DFT results

hexagonal SrNiO3 (space group P63/mmc), at 9 GPa by PBEsol+DMFT → largest lasting moment of a d shell in the paramagnet 0.000 μB, largest instantaneous moment of a d shell 1.173 μB
CaCo2Sn2 (space group I4/mmm) by PBEsol+DMFT → largest lasting moment of a d shell in the paramagnet 0.233 μB, largest instantaneous moment of a d shell 1.419 μB, mass enhancement of the quasiparticles 1.455
CoPt3Ni2Ta3 (space group Imm2) by PBEsol+DMFT → largest lasting moment of a d shell in the paramagnet 0.820 μB, largest instantaneous moment of a d shell 1.639 μB, mass enhancement of the quasiparticles 1.525
MnNiV2O7 (space group C2), -1.5% [001] uniaxial strain by PBEsol+DMFT (remark: not the ground state) → largest lasting moment of a d shell in the paramagnet 4.773 μB, largest instantaneous moment of a d shell 4.797 μB
Hf2VS2Se4 (space group Cm) by PBEsol+DMFT → largest lasting moment of a d shell in the paramagnet 1.225 μB, largest instantaneous moment of a d shell 2.028 μB, mass enhancement of the quasiparticles 2.007
Ni5InAs (space group P4/mmm) by PBEsol+DMFT → largest lasting moment of a d shell in the paramagnet 0.058 μB, largest instantaneous moment of a d shell 0.985 μB, mass enhancement of the quasiparticles 1.424
FeSeO (space group P2_1/c), -2.4% (100) biaxial strain by PBEsol+DMFT → largest lasting moment of a d shell in the paramagnet 0.068 μB, largest instantaneous moment of a d shell 1.335 μB
Ru5Ga3 (space group Cmmm) by PBEsol+DMFT → largest lasting moment of a d shell in the paramagnet 1.292 μB, largest instantaneous moment of a d shell 1.926 μB